[HSE06 hybrid DFT] C on Si's site with added F near the interface of nitrided SiO2 on the polar faces of 4H-SiC, Si-face 4H-SiC(0001)/nitrided SiO2 interface 1, 0.7 Å on the 4H-SiC side (remark: one site in one model; this method missed its lab check): transition level above valence band of 4H-SiC (+1/-1) = 1.59 eV